DFT results

the H-decorated V_N near the interface of h-BN on 1L WSe₂ (1.9 Å into the h-BN from interface 1) was studied in HISS (remark: one site in one model; one charge is only metastable; includes a wider rearrangement of the stack; its depth differs with its charge; the same calculation in HSE06 missed its lab check), where its transition level above valence band of monolayer WSe2 (+2/0) equals -0.12 eV and its transition level above valence band of monolayer WSe2 (+1/0) equals -0.48 eV.
Within r²SCAN+rVV10, interstitial oxygen close to the interface of a-HfO₂ on 1L WSe₂ (6.8 Å into the amorphous HfO2 from interface 2, bonded to 3 Hf at charge 0, bonded to 3 Hf at charge -2) (remark: one site in one model; one charge is only metastable; the defect moves or rebonds away from this site; its depth differs with its charge; the same calculation in HSE06 missed its lab check) is found to have a transition level above valence band of monolayer WSe2 (0/-2) of -1.16 eV.
Within r²SCAN+rVV10, an O vacancy near the interface of an amorphous Al₂O₃ layer on a WSe₂ monolayer (5.5 Å into the amorphous Al2O3 from interface 2, at a site bonded to 3 Al) (remark: one site in one model; one charge is only metastable; includes a wider rearrangement of the stack; an unsure charge correction; a lower structure may be missing; the same calculation in HSE06 missed its lab check) is found to have a transition level above valence band of monolayer WSe2 (+2/+1) of 1.63 eV.